Calculated properties

DFT (r2SCAN) run on orthorhombic LiTlNpS3 (space group Cmcm) finished: dNN(Li–S) = 2.39 angstrom, dNN(Np–S) = 2.70 angstrom, dNN(Tl–S) = 3.17 angstrom
DFT (r2SCAN) run on Rh2SnBi (space group P-6m2) finished: ρλ along the worst axis = 16.0 ×10⁻¹⁶ Ω m²